Calculated properties

Cs5Cd2Tl11 (space group No. 38), r2SCAN-relaxed structure, a < c < b by r2SCAN -> ρ₀λ product along a (constant mean free path approximation) 23.8 ×10⁻¹⁶ Ω m², ρλ along the b axis at constant λ 295 ×10⁻¹⁶ Ω m², (ρ₀λ)_c, constant mean free path 446 ×10⁻¹⁶ Ω m², resistivity scaling figure of merit ρλ (constant-λ approximation, from orientation-averaged σ) 62.9 ×10⁻¹⁶ Ω m²
BaIrP (space group No. 198), r²SCAN geometry by HSE06 -> ρ₀λ figure of merit in the constant-mean-free-path approximation 38.9 ×10⁻¹⁶ Ω m²
ScGe (space group No. 63) by LAK (remark: not checked against measurements) -> ρ₀λ product along a (constant mean free path approximation) 50.9 ×10⁻¹⁶ Ω m², ρλ along the b axis at constant λ 28.9 ×10⁻¹⁶ Ω m², (ρ₀λ)_c, constant mean free path 7.38 ×10⁻¹⁶ Ω m², (ρ₀λ)_avg, average over transport directions, constant mean free path 15.8 ×10⁻¹⁶ Ω m²
Y5Ir3 (space group No. 193), r²SCAN geometry by r2SCAN (remark: the structure isn't fully relaxed) -> ρ₀λ product along a (constant mean free path approximation) 35.5 ×10⁻¹⁶ Ω m², (ρ₀λ)_c, constant mean free path 26.2 ×10⁻¹⁶ Ω m², resistivity scaling figure of merit ρλ (constant-λ approximation, from orientation-averaged σ) 31.8 ×10⁻¹⁶ Ω m²
YPd (space group No. 63) by RPBE (remark: not checked against measurements) -> ρ₀λ product along a (constant mean free path approximation) 13.1 ×10⁻¹⁶ Ω m², ρλ along the b axis at constant λ 22.5 ×10⁻¹⁶ Ω m², (ρ₀λ)_c, constant mean free path 8.88 ×10⁻¹⁶ Ω m², (ρ₀λ)_avg, average over transport directions, constant mean free path 12.9 ×10⁻¹⁶ Ω m²
L10 PdZn (space group P4/mmm) by TASK (remark: not checked against measurements) -> ρ₀λ product along a (constant mean free path approximation) 14.3 ×10⁻¹⁶ Ω m², (ρ₀λ)_c, constant mean free path 7.32 ×10⁻¹⁶ Ω m², (ρ₀λ)_avg, average over transport directions, constant mean free path 10.9 ×10⁻¹⁶ Ω m²
Pu2C3-type Y2C3, r²SCAN geometry by HSE06 -> ρ₀λ figure of merit in the constant-mean-free-path approximation 74.0 ×10⁻¹⁶ Ω m²
B2 YTl, r²SCAN geometry by LAK -> ρ₀λ figure of merit in the constant-mean-free-path approximation 20.2 ×10⁻¹⁶ Ω m²